First-principles data

With r2SCAN+rVV10, we obtain for a t-ZrO2 (100) slab in vacuum (P42/nmc, 5 cation layers) (pristine surface, indexed using lattice parameters 3.6, 3.6 and 5.2 Å) (remark: not checked against measurements; the k-mesh can miss a band edge) a mean electron affinity χ of the two faces, referenced to the bulk conduction band minimum of 1.48 eV.